Computed values

Ti2WAl (space group P4/mmm); DFT-r2SCAN; magnetization M: 0.00 μ_B/atom
CdTeO3 (space group Pbca); DFT-r2SCAN; magnetization M: 0.00 μ_B/atom
SrLaOs2Ir2Si4 (space group P-4m2); DFT-r2SCAN; magnetization M: 0.00 μ_B/atom
Ta2Mo4C3N3 (space group Amm2); DFT-r2SCAN; magnetization M: 0.00 μ_B/atom
Ag2HgAsP (space group Cmc2_1); DFT-r2SCAN; magnetization M: 0.00 μ_B/atom
Zr2BeGeTe (space group P-6m2); r2SCAN+rVV10; magnetization M: 0.00 μ_B/atom
Li2CuTaSe4 (space group P-42m); DFT-r2SCAN; magnetization M: 0.00 μ_B/atom
YAl3O6 (space group Cmcm); DFT-r2SCAN; magnetization M: 0.00 μ_B/atom
LiVS2 (space group P-3m1); DFT-r2SCAN (remark: the magnetic order is undecided); magnetization M: 0.00 μ_B/atom
Pt2AuO6 (space group P4_2/mnm); DFT-r2SCAN; magnetization M: 0.00 μ_B/atom
Hf2SnO2 (space group I4/mmm); DFT-r2SCAN; magnetization M: 0.00 μ_B/atom
Na2PtGe3 (space group P63/mmc); DFT-r2SCAN; magnetization M: 0.00 μ_B/atom
Ti2NbO (space group Cmmm); r2SCAN+rVV10; magnetization M: 0.00 μ_B/atom
Mg3VS4 (space group P6_3/mmc); r2SCAN+rVV10; magnetization M: 0.00 μ_B/atom
Mg3As2I12 (space group P622); DFT-HSE06; magnetization M: 0.00 μ_B/atom
La2Ir2O7 (space group Fd-3m); DFT-r2SCAN (remark: the magnetic order is undecided); magnetization M: 0.00 μ_B/atom
YZrPd6 (space group Fm-3m); DFT-r2SCAN; magnetization M: 0.00 μ_B/atom
Mn6WO12 (space group R-3); DFT-r2SCAN; magnetization M: 0.00 μ_B/atom
LaSm2Th4N7 (space group P6_3/mmc); DFT-r2SCAN (remark: 4f moments left out); magnetization M: 0.00 μ_B/atom
CaPr3Zn2 (space group P4/mmm); DFT-r2SCAN (remark: 4f moments left out); magnetization M: 0.00 μ_B/atom
V3CuZn (space group P4/nmm); DFT-r2SCAN; magnetization M: 0.00 μ_B/atom
ScOs2B (space group Cmcm); DFT-r2SCAN; magnetization M: 0.00 μ_B/atom
LaNiAsO6 (space group P6_322); DFT-r2SCAN; magnetization M: 0.00 μ_B/atom
wurtzite AlP; DFT-HSE06; magnetization M: 0.00 μ_B/atom
Sc2O3 (space group Amm2); DFT-r2SCAN; magnetization M: 0.00 μ_B/atom
HgGa2S2 (space group C2/m); r2SCAN+rVV10; magnetization M: 0.00 μ_B/atom
CaNb2O6 (space group P-31m); DFT-r2SCAN; magnetization M: 0.00 μ_B/atom
ZnFe2S3 (space group Cmc2_1); DFT-r2SCAN; magnetization M: 0.00 μ_B/atom
Mg2AlSbN4 (space group Pmn2_1); DFT-r2SCAN; magnetization M: 0.00 μ_B/atom
MgGe4Se2 (space group R-3m); r2SCAN+rVV10; magnetization M: 0.00 μ_B/atom
Ta6Fe7 (space group R-3m); DFT-r2SCAN; magnetization M: 0.00 μ_B/atom
KSiAs (space group P6_3mc); r2SCAN+rVV10; magnetization M: 0.00 μ_B/atom